Calculated properties

Fe on Si's site in β-Si3N4 (P63/m) (charge -1, spin 5/2, about Cs symmetry) was studied in PBEsol on HSE06 geometries, where its net spin on all the Fe atoms equals 3.78 electrons, its net spin on all the N atoms equals 1.03 electrons and its net spin on all the Si atoms equals 0.19 electrons.
Fe on Ti's site in anatase TiO2 (I41/amd) (charge -1, spin 5/2, about D2d symmetry) was studied in DD-PBE0 on HSE06 geometries, where its net spin on all the Fe atoms equals 4.20 electrons, its net spin on all the O atoms equals 0.67 electrons and its net spin on all the Ti atoms equals 0.13 electrons.
Within DD-PBE0 on HSE06 geometries, Fe on Zr's site in monoclinic ZrO2 (P21/c) (charge 0, spin 2, about C1 symmetry) (remark: the ground state is unsure) is found to have a net spin on all the Fe atoms of 3.65 electrons, a net spin on all the O atoms of 0.31 electrons and a net spin on all the Zr atoms of 0.04 electrons.
Interstitial Fe in monoclinic HfO2 (P21/c) (charge +2, spin 2, about Ci symmetry) was studied in PBEsol on HSE06 geometries, where its net spin on all the Fe atoms equals 3.41 electrons, its net spin on all the Hf atoms equals -0.02 electrons and its net spin on all the O atoms equals 0.61 electrons.
Within HSE06, Fe on Ga's site next to interstitial H in wurtzite GaN (P63mc) (charge 0, spin 2, about Cs symmetry) is found to have a net spin on all the Fe atoms of 3.58 electrons, a net spin on all the Ga atoms of 0.07 electrons, a net spin on all the H atoms of 0.01 electrons and a net spin on all the N atoms of 0.34 electrons.
The H(i)-Fe(i) complex in silicon-I (+1 charge state, spin-1, near-Cs symmetry) was studied in DD-PBE0 on HSE06 geometries, where its net spin on all the Fe atoms equals 2.04 electrons, its net spin on all the H atoms equals -0.04 electrons and its net spin on all the Si atoms equals 0.00 electrons.